At the rev-vdW-DF2 level, NH adsorbed on Si-terminated Mo3Si(110) (remark: this method missed its lab check) shows an E_f (vs. NH₃(g), H₂(g)) of -0.38 eV.

At the HSE06 (relaxed in HSE06) level, N on O's site in amorphous InGaZnO4 (at an O site originally bonded to Ga at 1.83 Å, Ga at 1.85 Å, Zn at 1.96 Å, Fermi level at the conduction band minimum, against ½N2 and ½O2) (remark: a learned potential made the glass; not checked against measurements, and a related check on crystals missed; one site in one model) shows an E_f (q = +1) of 5.94 eV, an E_f (q = 0) of 4.56 eV and an E_f (q = -1) of 3.98 eV.